First-principles data

Task: estimate the HSE06 on r²SCAN geometries result for an O atom (bonded to 1 In and 2 Ga at 1.85 to 2.16 Å) in amorphous oxide of In and Ga in the atomic ratio 1:5 (quenched, defect-free, sample ID 4) (remark: such values missed their lab check; a learned potential made the glass).
Answer: quadrupole coupling C_Q of ¹⁷O 6.11 MHz

Q: What does r2SCAN meta-GGA give for an O atom (bonded to 3 Ga; 3.31 Å from the defect) at interstitial H (charge -1; as H on metal; nearest metals In at 1.8 Å, In at 1.9 Å, Ga at 2.6 Å, Ga at 3.0 Å and Ga at 3.1 Å) in amorphous In-Ga oxide (In:Ga = 1:2) (remark: such values missed their lab check; a learned potential made the glass; usually not the lowest form at this charge; includes a lasting rearrangement of the glass)?
A: The quadrupole coupling C_Q of ¹⁷O is 5.00 MHz and the field-gradient asymmetry η is 0.65.

Q: What does r2SCAN meta-GGA give for an O atom (bonded to 2 In and 2 Ga; 3.51 Å from the defect) at an O vacancy holding two H (charge +2; as one H on metal and a hydroxyl; the missing O was bonded to 1 In and 2 Ga; nearest metals Ga at 1.8 Å, Ga at 2.0 Å, In at 2.6 Å, In at 3.3 Å and In at 3.3 Å) in amorphous In-Ga oxide (In:Ga = 2:1) (remark: such values missed their lab check; a learned potential made the glass; includes a lasting rearrangement of the glass)?
A: The quadrupole coupling C_Q of ¹⁷O is 2.17 MHz and the field-gradient asymmetry η is 0.53.